crystal	case	method	remark	highest harmonic frequency from a partial Hessian of the defect atoms only [1/cm]	Bader charge on that O atom [e]
interstitial O in amorphous InGaZnO4	charge -2, as an oxide ion, with O bonded to Ga at 1.88 Å, Ga at 1.88 Å, In at 2.07 Å	DFT-r2SCAN	a learned potential made the glass	657	-1.31